First-principles data

L12 VPd₃, yttrium substitutional on palladium (Y(Pd)), 1 in 24 by MACE-MPA-0 (machine-learned potential) -> substitution energy E_sub 0.25 eV
TaIr2Cu in P4/mmm, Mo substituting for Ta, 1 in 8 by LDA (remark: doubtful: it includes the strain energy of another functional's geometry) -> substitution energy E_sub 2.12 eV